Calculated properties

[HSE06] rutile tin(IV) oxide in P4₂/mnm, complex of an O monovacancy and a Sn monovacancy (V(O)–V(Sn)), charge -1, spin 1/2, about C1 symmetry, nucleus: Sn with 6 O at 2.06 to 2.09 Å, 3.58 Å from the atom with the most spin (remark: the isotropic part lacks core polarization): smallest-magnitude principal value of the ¹¹⁹Sn hyperfine tensor = 20.8 MHz, intermediate-magnitude principal value of the ¹¹⁹Sn hyperfine tensor = 22.7 MHz, tin-119 hyperfine tensor eigenvalue with the largest absolute value = 23.8 MHz